- hydrogen interstitial defect in a-Ga-Zn-O, Ga/Zn = 1/1, 162-atom model no. 7: r2SCAN + transition-state theory (remark: a learned potential made the glass; the activation energy is too high, to judge by measurements) log D (base 10, D in cm²/s) at 100 °C with E_F pinned at the CBM and trapping in the -1 charge state -17.4, log D (base 10, D in cm²/s) at 200 °C with E_F pinned at the CBM and trapping in the -1 charge state -14.1, log D (base 10, D in cm²/s) at 300 °C with E_F pinned at the CBM and trapping in the -1 charge state -12.0, log D (base 10, D in cm²/s) at 400 °C with E_F pinned at the CBM and trapping in the -1 charge state -10.5
- a-Ga2O3 with interstitial H, sample average: r2SCAN + transition-state theory (remark: a learned potential made the glass; the activation energy is too high, to judge by measurements) log10 D (cm²/s) at 100 °C, q = +1 -17.8, log10 D (cm²/s) at 200 °C, q = +1 -14.4, log10 D (cm²/s) at 300 °C, q = +1 -12.2, log10 D (cm²/s) at 400 °C, q = +1 -10.6
- V_O in a-InGaZnO4 (cooling rate 3 K/ps), 168-atom model no. 2: HISS + transition-state theory with r2SCAN prefactors (remark: a learned potential made the glass; not checked against measurements; corrected for the glass's own relaxation) log10 D (cm²/s) at 100 °C, q = +2 -23.8
- interstitial H in amorphous In-Sn-Zn oxide (In:Sn:Zn = 1:1:1), 150-atom sample no. 3: HISS + transition-state theory with r2SCAN prefactors (remark: a learned potential made the glass; the activation energy is too high, to judge by measurements on In-Ga-Zn oxides) log10 D (cm²/s) at 100 °C, q = +1 -17.7, log10 D (cm²/s) at 200 °C, q = +1 -14.7, log10 D (cm²/s) at 300 °C, q = +1 -12.6, log10 D (cm²/s) at 400 °C, q = +1 -11.2
- interstitial H in amorphous In-Ga-Zn-O with an In:Ga:Zn atomic ratio of 3:1:2, 168-atom model no. 3: HSE06 (relaxed in HSE06) + transition-state theory with r2SCAN prefactors (remark: a learned potential made the glass; the activation energy is too high, to judge by measurements; corrected for the glass's own relaxation) log10 D (cm²/s) at 100 °C, q = +1 -18.1, log10 D (cm²/s) at 200 °C, q = +1 -14.5, log10 D (cm²/s) at 300 °C, q = +1 -12.2, log10 D (cm²/s) at 400 °C, q = +1 -10.6
- missing oxygen atom in amorphous In-Ga-Zn oxide with In, Ga and Zn in the atomic ratio 3:1:1, 168-atom model no. 6: HISS + transition-state theory with r2SCAN prefactors (remark: a learned potential made the glass; not checked against measurements) log D (base 10, D in cm²/s) at 100 °C with E_F pinned at the CBM and trapping in the 0 charge state -26.2, log D (base 10, D in cm²/s) at 200 °C with E_F pinned at the CBM and trapping in the 0 charge state -20.6
- missing oxygen atom in amorphous In-Ga-Zn oxide with In, Ga and Zn in the atomic ratio 10:1:1, 177-atom model no. 7: HSE06 (relaxed in HSE06) + transition-state theory with r2SCAN prefactors (remark: a learned potential made the glass; not checked against measurements; corrected for the glass's own relaxation) log D (base 10, D in cm²/s) at 200 °C with E_F pinned at the CBM and trapping in the 0 charge state -14.2
- hydrogen interstitial defect in a-In-Sn-O, In/Sn = 5/1, 155-atom model no. 5: HISS + transition-state theory with r2SCAN prefactors (remark: a learned potential made the glass; the activation energy is too high, to judge by measurements on In-Ga-Zn oxides) log10 D (cm²/s) at 100 °C, q = +1 -19.3, log10 D (cm²/s) at 200 °C, q = +1 -15.4, log10 D (cm²/s) at 300 °C, q = +1 -13.0, log10 D (cm²/s) at 400 °C, q = +1 -11.3
- an O vacancy in amorphous In-Ga-Zn oxide (In:Ga:Zn = 1:3:2), 168-atom sample no. 1: DD-PBE0 + transition-state theory with r2SCAN prefactors (remark: a learned potential made the glass; not checked against measurements; corrected for the glass's own relaxation) log10 D (cm²/s) at 100 °C, q = +2 -23.2, log10 D (cm²/s) at 200 °C, q = +2 -18.5, log10 D (cm²/s) at 300 °C, q = +2 -15.6, log10 D (cm²/s) at 400 °C, q = +2 -13.5